Simulation summary

At the ωB97M(2)//PBE0-D3(BJ) level, the gas-phase reaction SiH3(OH) → SiH2 + H2O (remark: not checked against measurements) shows a reaction enthalpy at 298 K of 308.6 kJ/mol. According to optB88-vdW//PBE0-D3(BJ), the gas-phase reaction Sc(N(CH3)2)3 → ScH(N(CH3)2)2 + CH3NCH2 (remark: not checked against measurements) has a reaction enthalpy at 298 K of 186.4 kJ/mol. According to optB88-vdW//PBE0-D3(BJ), the gas-phase reaction CH3C(CH3)2CH3 → CH3C(CH2)(CH3)CH3 + H (remark: not checked against measurements) has a reaction enthalpy at 298 K of 420.8 kJ/mol. According to CCSD(T)//PBE0-D3(BJ), the gas-phase reaction Hf(NMe2)3(NEt2) → Hf(NHEt)(NMe2)3 + C2H4 (remark: not checked against measurements) has a reaction enthalpy at 298 K of 79.4 kJ/mol. According to CCSD(T)//ωB97X-D3(BJ), the gas-phase silylation SiCl4 + SiH2Cl2 → SiHCl2SiCl3 + HCl (remark: not checked against measurements) has a reaction enthalpy at 298 K of 91.9 kJ/mol. At the r2SCAN-D4//PBE0-D3(BJ) level, the gas-phase reaction Zr(OiPr)4 → ZrH(OiPr)3 + Me2CO (remark: not checked against measurements) shows a reaction enthalpy at 298 K of 214.9 kJ/mol. At the r2SCAN-D4//PBE0-D3(BJ) level, the gas-phase reaction MoF3 → MoF2 + F shows a reaction enthalpy at 298 K of 530.9 kJ/mol. According to r2SCAN-D4//PBE0-D3(BJ), the gas-phase reaction MgBr2 + H2O → MgBr(OH) + HBr (remark: not checked against measurements) has a reaction enthalpy at 298 K of 81.3 kJ/mol. At the r2SCAN-D4//ωB97X-D3(BJ) level, the gas-phase reaction WCl5 + cyclo[OSiH2OSiH2OSiH2] → W(OSiH2OSiH2OSiH2Cl)Cl4 (second reactant: a molecular model of a siloxane ring of three Si; surface modeled: silica) (remark: not checked against measurements; the new group bends back onto the metal, which a surface may not allow; strong spin-orbit coupling is left out; the bond is only partly broken in the product) shows a reaction enthalpy at 298 K of -53.5 kJ/mol. At the PW6B95-D3(BJ)//ωB97X-D3(BJ) level, the gas-phase reaction Si(OCH3)3(CH2CH2CH3) + SiH3NHSiH3 → Si(OCH3)2(N(SiH3)2)(CH2CH2CH3) + CH3OH (second reactant: a molecular model of an imide bridge; surface modeled: silicon nitride) (remark: not checked against measurements) shows a reaction enthalpy at 298 K of 20.2 kJ/mol. At the CCSD(T)//PBE0-D3(BJ) level, the gas-phase reaction GaCl2(NiPr2) → GaCl2(NHiPr) + propene (remark: not checked against measurements) shows a reaction enthalpy at 298 K of 67.5 kJ/mol. At the optB88-vdW//PBE0-D3(BJ) level, the gas-phase reaction AlBrI2 → AlBrI + I (remark: not checked against measurements) shows a reaction enthalpy at 298 K of 301.1 kJ/mol.